First-principles data

With PBE+D3, we obtain for InBNP (P3m1, no. 156) (remark: doubtful) a c44 of 52.13 GPa, a νH of 0.254, a longitudinal sound velocity vl (polycrystalline) of 6.784 km s⁻¹, a polycrystalline shear wave velocity of 3.898 km s⁻¹ and a Debye characteristic temperature from elastic data of 535.0 K.
With DFT-PBE, we obtain for Sc3Ni20B6 (Fm-3m) a cell volume per atom of 10 Å³ per atom.